DFT (PBEsol) predicts that L12 Pt3Pb (Pm-3m) has a bulk modulus of 204 GPa.
PET-OMat-S (machine-learned potential) gives neutral V_Ga in rhombohedral lanthanum gallate (relative to the pure elements, supercell of 30 atoms) a formation energy of 8.15 eV.
rMS-RPBEl predicts that neutral Pt_Pd (14-fold site) in BaPt₄Pd₈ (C2/m) (26 atoms/cell) has a density of states within about 0.4 eV of the Fermi level of 1.196 states/eV per atom.
r2SCAN meta-GGA gives O substituting for N (site 2 of 3) in Ti7C2N5 (R-3m) (6.67% O) a lattice constant a of 3.016 Å, a lattice constant c of 51.71 Å, a mean distance from the doped site to its 6 nearest neighbours of 2.235 Å and a change in volume per atom of 0.368 %.
RS-DDH predicts that Fr₂Ni₃S₄ (Fmmm) has a calculated widest gap near the Fermi level of 2.707 eV and a calculated gap between filled and empty levels of 2.707 eV.
RS-DDH gives P substituting for S in Mg3S2Se (Immm) (1 in 18) (remark: doubtful: the run may have ended in a false, metastable or unconverged electronic or spin state) a calculated widest gap near the Fermi level of 1.982 eV and a calculated gap between filled and empty levels of 0.000 eV.
HSE06 hybrid DFT predicts that neutral V_Cu (5-fold site) in Sr₂AgCu₃P₄ (P-4m2) (relative to the pure elements, supercell of 30 atoms) (remark: doubtful: it includes the strain energy of another functional's geometry) has a formation energy of 1.20 eV.
DFT (PBEsol) predicts that a (11-20) surface slab of Ga₄AlN₂P₃ (ca. 7 Å thick, in the ordered crystal's own setting, outermost P sites occupied by Sb) has an electron affinity of 3.95 eV.
r2SCAN+SOC gives neutral Mg_Ir (site 2 of 2) in ordered Mg₁.₅Zn₀.₅IrSi (P3m1) (32 atoms/cell) a density of states within about 0.4 eV of the Fermi level of 0.185 states/eV per atom.
DFT-LDA predicts that C15 TaCr₂ has a density of states within about 0.4 eV of the Fermi level of 1.060 states/eV per atom.
r2SCAN meta-GGA gives Cd_Mg in Mg₂Pd₃Sn₃ (P6₃/mcm) (1-in-8 replacement) a lattice constant a of 7.950 Å, a lattice constant c of 5.755 Å, a mean distance from the doped site to its 14 nearest neighbours of 3.033 Å and a change in volume per atom of 0.259 %.
HLE17 predicts that neutral V_As in Hf₆CuAs₂ (P31m) (27 atoms/cell) has a density of states within about 0.4 eV of the Fermi level of 0.947 states/eV per atom.